Simulation summary

Within DFT-PBE, orthorhombic F4GeSn (space group C222_1) is found to have an electron effective mass m* of 0.76 mₑ.